Calculated properties

Q: What does r2SCAN+rVV10 give for the reaction Ge-O-H* + Ti(OMe)4 → Ge-O-Ti(OMe)3* + MeOH (next cycle's ligand exchange; following O-H* + GeCl4 → O-GeCl3* + HCl and then O-GeCl3* + H2O → O-GeCl2(OH)* + HCl and then O-GeCl2(OH)* + H2O → O-GeCl(OH)2* + HCl and then O-GeCl(OH)2* + H2O → O-Ge(OH)3* + HCl; the grafted Ge is bonded to one O of the surface) on OH-terminated α-cristobalite SiO2(101) with 4.9 OH nm⁻² as single silanols (1.63 nm² cell)?
A: The highest occupied level of the slab (before the step, relative to vacuum) is -8.07 eV, the lowest unoccupied level of the slab (before the step, relative to vacuum) is -1.61 eV and the change in the cell's outward dipole (at the transition state, from the surface before the step) is 0.31 e Å.